cubic AlAgYLa (F-43m); DFT-r2SCAN; permittivity at 633 nm (ε1) 0.75; permittivity at 633 nm (ε2) 17
tetragonal PdRh3Ca2Ge4 (P-4m2); DFT-r2SCAN; plasma frequency 4.00 eV; rms Fermi velocity 4.14 ×10⁵ m/s; resistivity times mean free path 13.7 ×10⁻¹⁶ Ω m²; lowest plasma frequency 2.89 eV; highest plasma frequency 4.46 eV; resistivity times mean free path along best axis 11.1 ×10⁻¹⁶ Ω m²